{"formula": "ordered Hf0.25Zr0.75N", "sg": "P-3m1", "case": "P-3m1 order with 25% unlike pairs", "xc": "WC", "remark": "doubtful: it includes the strain energy of another functional's geometry", "relative energy vs. P-6m2 ordering [meV per atom]": 0.031}
{"formula": "CoAg", "sg": "Fdd2", "xc": "GGA-PBEsol", "remark": "doubtful: it includes the strain energy of another functional's geometry", "relative energy vs. P-6m2 ordering [meV per atom]": -27.61}
{"formula": "ScTaInC", "sg": "P3m1", "case": "P3m1 order with 17% unlike pairs", "xc": "SevenNet-l3i5 (machine-learned potential)", "relative energy vs. P-6m2 ordering [meV per atom]": 43.76}
{"formula": "Y2CdSe4", "sg": "P3m1", "case": "P3m1 order with 25% unlike pairs", "xc": "MACE-MPA-0+D3(BJ) (machine-learned potential)", "relative energy vs. P-6m2 ordering [meV per atom]": 84.19}
{"formula": "ordered NiSe0.25Te0.75", "sg": "P-3m1", "case": "P-3m1 order with 25% unlike pairs", "xc": "optB86b-vdW", "remark": "doubtful: it includes the strain energy of another functional's geometry", "relative energy vs. P-6m2 ordering [meV per atom]": 4.260}
{"formula": "Ni4Bi3Sb", "sg": "P-3m1", "case": "P-3m1 order with 50% unlike pairs", "xc": "GGA-PBE", "remark": "doubtful: it includes the strain energy of another functional's geometry", "relative energy vs. P-6m2 ordering [meV per atom]": -0.251}
{"formula": "NbVN2", "sg": "Pmma", "xc": "MACE-MPA-0 (machine-learned potential)", "relative energy vs. P-6m2 ordering [meV per atom]": 38.10}
{"formula": "GeHfO4", "sg": "P-3m1", "case": "P3m1 order with 38% unlike pairs", "xc": "HSE06+D3(BJ)", "remark": "doubtful: it includes the strain energy of another functional's geometry", "relative energy vs. P-6m2 ordering [meV per atom]": 68.10}